DFT results

Compound, Case, Theory, Result
fifth intermediate in the aqueous cleavage of the Ge-O bond of Ge(OH)3-OSiH3 (a cluster model of SiGe's oxide) by oxalic acid, "3 further explicit waters, etchant at 1 mol/L, associative path; at this point: adduct", B3LYP-D4/C-PCM, Ge-O distance (bond to the leaving group) 1.979 Å
third intermediate in the aqueous cleavage of the Ge-O bond of Ge(OH)F2-OSiH3 (a cluster model of SiGe's oxide) by HF, "3 further explicit waters, etchant at 1 mol/L, associative path; at this point: adduct", B3LYP-D4/C-PCM, Ge-O distance (bond to the leaving group) 2.023 Å
first TS in the Ge-O bond-breaking reaction of HF₂⁻(aq) with the GeO₂ model cluster Ge(OGeH₃)(OH)₂-OGeH₃, "3 further explicit waters, etchant at 1 mol/L, associative path; at this point: Ge-F forms", B3LYP-D4/C-PCM, Ge-O distance (bond to the leaving group) 1.789 Å; magnitude of the imaginary frequency 97 cm-1; Ge-F distance (forming bond) 2.391 Å; angle between the forming bond and the bond to the leaving group 174 degrees
first transition state in the aqueous cleavage of the Ge-O bond of Ge(OH)3-OSiH3 (a cluster model of SiGe's oxide) by water, "1 further explicit water, in pure water, associative path; at this point: Ge-O forms", B3LYP-D4/C-PCM, Ge-O distance (bond to the leaving group) 1.780 Å; magnitude of the imaginary frequency 65 cm-1; Ge-O distance (forming bond) 2.705 Å; angle between the forming bond and the bond to the leaving group 175 degrees
fifth transition state in the aqueous cleavage of the Ge-O bond of GeF3-OSi(OH)3 (a cluster model of a silicate of Ge) by H3PO4, "3 further explicit waters, etchant at 1 mol/L, associative path; at this point: H transfer", B3LYP-D4/C-PCM, Ge-O distance (bond to the leaving group) 1.976 Å; magnitude of the imaginary frequency 616 cm-1